Calculated properties

1. silicon, substitutional Te atom (Te_Si), neutral: HSE (remark: rough, as its electronic state depends on the k-points) distance from Te to Si (the 4 nearest Si) 2.65 Å